Simulation summary

AgCuMg (P4/nmm) | r²SCAN+SOC | volume 16 Å³ per atom
Y6Pd4MgGa (I4/mmm) | PBEsol | volume 22 Å³ per atom